First-principles data

formula; system; functional; remark; result
gas-phase reaction WCl5 + cyclo[NHSiH2NHSiH2] → W(NHSiH2NHSiH2Cl)Cl4; "second reactant: a molecular model of a silazane ring of two Si; surface modeled: silicon nitride"; ωB97X-D3(BJ); a structure keeps a stray imaginary mode; "entropy of activation at 298 K with respect to the free reactants (doublet channel, 1 bar standard state) -190.8 J/(mol K); zero-point vibrational energy contribution to the enthalpy of activation from separated reactants along the doublet path 10.2 kJ mol⁻¹"
HfCl4 + SiH4 → Hf(SiH3)Cl3 + HCl (silylation, gas phase); -; ωB97X-D3(BJ); -; "entropy of activation at 298 K and 1 bar (singlet pathway, from separated reactants) -122.2 J/(mol K); zero-point energy of the singlet transition state relative to the separated reactants -3.0 kJ mol⁻¹"
gas-phase oxidative addition MoCp(CO)(NO) + CH3OH → MoH(CH3O)Cp(CO)(NO); -; ωB97X-D3(BJ) (ωB97X-V for some structures); -; "entropy of activation at 298 K and 1 bar (singlet pathway, from separated reactants) -175.5 J/(mol K); zero-point energy of the singlet transition state relative to the separated reactants -6.4 kJ mol⁻¹"
gas-phase ligand-exchange reaction TaF5 + SiCl4 → TaClF4 + SiCl3F; -; ωB97X-D3(BJ); -; "entropy of activation at 298 K and 1 bar (singlet pathway, from separated reactants) -165.7 J/(mol K); zero-point energy of the singlet transition state relative to the separated reactants 2.6 kJ mol⁻¹"
homogeneous gas-phase protolytic reaction between In(CH3)3 and HCl producing In(CH3)2Cl and CH4; -; ωB97X-D3(BJ); -; "entropy of activation at 298 K and 1 bar (singlet pathway, from separated reactants) -145.6 J/(mol K); zero-point energy of the singlet transition state relative to the separated reactants 1.9 kJ mol⁻¹"
SiH3CH2 + H2O abstraction channel of the gas-phase SiH3CH3 + OH reaction; -; ωB97X-D3(BJ); -; "entropy of activation at 298 K with respect to the free reactants (doublet channel, 1 bar standard state) -105.0 J/(mol K); zero-point vibrational energy contribution to the enthalpy of activation from separated reactants along the doublet path -7.1 kJ mol⁻¹"
gas-phase reaction Mo(cyclo[CH2CHCHCHCHCHCH])(CO)2 + cyclo[NHSiH2NHSiH2] → MoH(cyclo[CH2CHCHCHCHCHCH])(cyclo[NSiH2NHSiH2])(CO)2; "second reactant: a molecular model of a silazane ring of two Si; surface modeled: silicon nitride"; ωB97X-D3(BJ); a structure keeps a stray imaginary mode; "entropy of activation at 298 K and 1 bar (singlet pathway, from separated reactants) -172.5 J/(mol K); zero-point energy of the singlet transition state relative to the separated reactants -8.3 kJ mol⁻¹"
the gas-phase protolysis MoCl5 + N2H4 → Mo(NH2NH)Cl4 + HCl; -; ωB97X-D3(BJ); -; "entropy of activation at 298 K with respect to the free reactants (doublet channel, 1 bar standard state) -184.5 J/(mol K); zero-point vibrational energy contribution to the enthalpy of activation from separated reactants along the doublet path -6.4 kJ mol⁻¹"
gas-phase reaction Ru(EtCp)2 + C6H5OH → Ru(OC6H5)(EtCp) + EtCpH; "second reactant: a molecular model of a phenolic hydroxyl; surface modeled: an oxidised carbon mask, or a resist; EtCpH: 1-ethylcyclopentadiene"; ωB97X-D3(BJ); -; "entropy of activation at 298 K and 1 bar (singlet pathway, from separated reactants) -174.0 J/(mol K); zero-point energy of the singlet transition state relative to the separated reactants -13.7 kJ mol⁻¹"
the gas-phase reaction HfCp2Cl2 + HOSiH2OSiH2OH → Hf(OSiH2OSiH2OH)CpCl2 + CpH; "second reactant: a molecular model of a pair of neighbouring silanols; surface modeled: silica"; ωB97X-D3(BJ); -; "entropy of activation at 298 K and 1 bar (singlet pathway, from separated reactants) -211.9 J/(mol K); zero-point energy of the singlet transition state relative to the separated reactants -9.9 kJ mol⁻¹"
PtCl(CO)2 + SiH3Cl abstraction channel of the gas-phase PtCl2(CO)2 + SiH3 reaction; -; ωB97X-D3(BJ); -; "entropy of activation at 298 K with respect to the free reactants (doublet channel, 1 bar standard state) -146.0 J/(mol K); zero-point vibrational energy contribution to the enthalpy of activation from separated reactants along the doublet path 7.6 kJ mol⁻¹"
the gas-phase reaction CH3CH2SH + Si(NH2)(OSiH3)3 → NH3 + Si(OSiH3)3(SCH2CH3); "second reactant: a molecular model of an amino group on oxide; surface modeled: silicon oxynitride"; ωB97X-D3(BJ); -; "entropy of activation at 298 K and 1 bar (singlet pathway, from separated reactants) -225.9 J/(mol K); zero-point energy of the singlet transition state relative to the separated reactants 15.7 kJ mol⁻¹"
gas-phase reaction CH3C(O)OH + Si(OCH3)(OSiH3)3 → Si(OH)(OSiH3)3 + CH3OC(CH3)O; "second reactant: a molecular model of a methoxy group; surface modeled: silica"; ωB97X-D3(BJ); -; "entropy of activation at 298 K and 1 bar (singlet pathway, from separated reactants) -216.2 J/(mol K); zero-point energy of the singlet transition state relative to the separated reactants -3.4 kJ mol⁻¹"
vapor-phase reaction of allyl(cyclopentadienyl)nickel with Si2H6 yielding cyclopentadienylnickel hydride and CH2CHCH2SiH2SiH3; -; ωB97X-D3(BJ); -; "entropy of activation at 298 K and 1 bar (singlet pathway, from separated reactants) -157.2 J/(mol K); zero-point energy of the singlet transition state relative to the separated reactants 2.4 kJ mol⁻¹"
gas-phase oxidative addition CoCp(CO) + HCl → CoHCpCl(CO); -; ωB97X-D3(BJ); -; "ΔS_act at 298 K and 1 bar (triplet PES, separated reactants as reference) -130.6 J/(mol K); ZPE correction to ΔH‡ (triplet surface, relative to separated reactants) -1.1 kJ mol⁻¹"
TiF3 + CH3F abstraction channel of the gas-phase TiF4 + CH3 reaction; -; ωB97X-D3(BJ); -; "entropy of activation at 298 K with respect to the free reactants (doublet channel, 1 bar standard state) -112.7 J/(mol K); zero-point vibrational energy contribution to the enthalpy of activation from separated reactants along the doublet path 10.8 kJ mol⁻¹"
gas-phase reaction Al(CH3)3 + Si(OH)(OSiH3)3 → Al(CH3)2(OH) + Si(CH3)(OSiH3)3; "second reactant: a molecular model of a lone silanol; surface modeled: silica"; ωB97X-D3(BJ); -; "entropy of activation at 298 K and 1 bar (singlet pathway, from separated reactants) -224.6 J/(mol K); zero-point energy of the singlet transition state relative to the separated reactants 11.8 kJ mol⁻¹"
the gas-phase silylation TiCpCl3 + SiH4 → Ti(SiH3)CpCl2 + HCl; -; ωB97X-D3(BJ); -; "entropy of activation at 298 K and 1 bar (singlet pathway, from separated reactants) -158.7 J/(mol K); zero-point energy of the singlet transition state relative to the separated reactants 0.8 kJ mol⁻¹"
ligand-exchange reaction Si(CH3)3(N(CH3)2) + Zn(C2H5)2 → Si(CH2CH3)(CH3)2(N(CH3)2) + Zn(C2H5)(CH3) in the gas phase; -; ωB97X-D3(BJ); -; "entropy of activation at 298 K and 1 bar (singlet pathway, from separated reactants) -233.9 J/(mol K); zero-point energy of the singlet transition state relative to the separated reactants 8.9 kJ mol⁻¹"
gas-phase reaction Si(OCH3)3(CH2CH2CH3) + Si(OH)2(OSiH3)2 → Si(OCH3)2(CH2CH2CH3)(OSi(OH)(OSiH3)2) + CH3OH; "second reactant: a molecular model of a geminal silanol; surface modeled: silica"; ωB97X-D3(BJ); -; "entropy of activation at 298 K and 1 bar (singlet pathway, from separated reactants) -256.1 J/(mol K); zero-point energy of the singlet transition state relative to the separated reactants 2.9 kJ mol⁻¹"
the gas-phase reaction HfCp2Cl2 + Si(OH)2(OSiH3)2 → Hf(OSi(OH)(OSiH3)2)Cp2Cl + HCl; "second reactant: a molecular model of a geminal silanol; surface modeled: silica"; ωB97X-D3(BJ); -; "entropy of activation at 298 K and 1 bar (singlet pathway, from separated reactants) -233.7 J/(mol K); zero-point energy of the singlet transition state relative to the separated reactants -1.5 kJ mol⁻¹"
gas-phase reaction Al(CH3CH(CH3)O)(CH3)2 + SiF(OH)(OSiH3)2 → Al(OSiF(OSiH3)2)(CH3CH(CH3)O)(CH3) + CH4; "second reactant: a molecular model of a silanol beside a fluoride; surface modeled: silica"; ωB97X-D3(BJ); -; "entropy of activation at 298 K and 1 bar (singlet pathway, from separated reactants) -260.9 J/(mol K); zero-point energy of the singlet transition state relative to the separated reactants 2.5 kJ mol⁻¹"
gas-phase reaction CoCp2 + SiH(NH2)3 → CoHCp + Si(NH2)3(cyclo[CHCHCHCHCH]); "second reactant: a molecular model of a hydride on nitride; surface modeled: silicon nitride"; ωB97X-D3(BJ); another of the model's groups binds in the highest saddle, which may lie too low; "activation entropy at 298 K and 1 bar (from separated reactants, quartet path) -186.5 J/(mol K); zero-point contribution to the activation enthalpy (from separated reactants, quartet path) 10.7 kJ/mol"
homogeneous gas-phase protolytic reaction between MoO2I2 and HCl producing MoO2ClI and HI; -; ωB97X-D3(BJ); -; "entropy of activation at 298 K and 1 bar (singlet pathway, from separated reactants) -142.8 J/(mol K); zero-point energy of the singlet transition state relative to the separated reactants -4.2 kJ mol⁻¹"